Ta3Nb2B6 [Cmmm], (151) surface; r2SCAN; surface energy σ 3.16 J m⁻²
ThAu2Si2 [I4/mmm]; r2SCAN; calculated density 11.83 g/cm3; energy above the convex hull of competing phases 2 meV per atom; cohesive energy 5.00 eV/atom; DOS at E_F 0.30 per eV per atom
Sr₅Ge₃ [I4/mcm]; r2SCAN; calculated density 4.14 g/cm3; energy above the convex hull of competing phases 7 meV per atom; cohesive energy 3.24 eV/atom; DOS at E_F 0.25 per eV per atom
Fe13Co3 [P4/mmm]; r2SCAN; average energy of a set of vacancies 1.83 eV